Simulation summary

Q: What does HSEsol give for Ir2Pt3P10 (No. 14)?
A: The theoretical energy gap is 1.3 eV.

Task: estimate the r²SCAN result for Si19C4 (I-43m).
Answer: V/N 17 Å³/atom